Simulation summary

CuGaPt2(001) surface (P4/mmm) was studied in r2SCAN, where its vacuum work function equals 4.2 eV. Within r2SCAN, LaMgSn(210) surface (Pnma) is found to have a vacuum work function of 3.7 eV. AcB2Ir3(10-1) surface (C2/m) was studied in r2SCAN, where its vacuum work function equals 3.8 eV. B2Ir3Y(001) surface (C2/m) was studied in r2SCAN, where its vacuum work function equals 2.2 eV.